First-principles data

When the (100) face of WRuNi₂ intermetallic [I-4m2] (film thickness 7.4 Å) is calculated with r2SCAN, the D(E) averaged from about 0.2 eV below to about 0.2 eV above EF is 1.025 states/eV per atom.

When the (100) face of Mo₅Ag intermetallic [C2/m] (film thickness 7.7 Å) is calculated with HSE06, the calculated electronic band gap is 0.00 eV.

We ran r2SCAN on AsBiSr₃(100) surface [Pmmn] (film thickness 7.2 Å) and found that its surface energy γ is 0.74 J/m².

We ran r2SCAN+rVV10 on silicon incorporated on the aluminum sublattice in MgAu₄Zn₂Al intermetallic [R-3m] (1 out of 4) and found that its energy of substitution is 1.67 eV.

We ran r2SCAN on the (110) surface of Sc5Co4Ga [P4/mmm] (8.8 Å film) and found that its surface energy γ is 1.73 J/m².

When U₂W intermetallic [I4/mmm] is calculated with PBEsol+D3(BJ), the mean atomic volume is 17.8 Å³ per atom.

When KSrBr3 [Cmcm] is calculated with vdW-DF-C09, the CBM effective mass is 0.35 m_0.

We ran PBEsol on Zn substituting for Si (site 2 of 3) in Mg9Si5 [P63/m] (1 in 10) and found that its D(E) averaged from about 0.4 eV below to about 0.4 eV above EF is 0.235 states/eV per atom.

When gold incorporated on the platinum sublattice in lanthanum platinum palladium silicide LaPt₂PdSi₂ [C2/m] (1 out of 8) is calculated with r2SCAN, the lattice parameter along the a axis is 7.311 angstrom, the lattice constant b is 4.222 angstrom, the lattice constant c is 7.099 angstrom, the average bond length at the dopant site (7 nearest neighbors) is 2.746 angstrom and the volumetric strain based on volume per atom is 0.926 %.

When Ga substituting for Si in YCuSi [P4/nmm] (1 in 8) is calculated with PBEsol, the energy of substitution is 0.58 eV.

We ran N12 on a neutral vacancy on the copper sublattice (7-fold site) in Ca₃Cu₇Zn₂ intermetallic [C2/m] (36-atom simulation cell, with respect to the elemental phases) (remark: doubtful: it includes the strain energy of another functional's geometry) and found that its energy of formation is 1.02 eV.

We ran HSE06 on Mn₃Co₅Ni₂ intermetallic [P4/mmm] (remark: not the ground state; doubtful: it includes the strain energy of another functional's geometry) and found that its formation enthalpy is 0.13 eV per atom.